Calculated properties

Compound & System & Method & Remark & Isotropic HFCC of ²⁹Si [MHz] & ²⁹Si anisotropic hyperfine parameter b (with A∥ = a + 2b) [MHz] \\
\hline
Si-I & Cl-Se pair (Clᵢ–Se_Si), charge 0, spin 1/2, about Cs symmetry, nucleus: Si with 4 Si at 2.36 to 2.37 Å, 5.84 Å from the atom with the most spin, mean of 2 alike & DD-PBE0 on HSE06 geometries & probably depends on the cell's size; sensitive to the k-mesh; the isotropic part lacks core polarization & -20.6 & -0.19 \\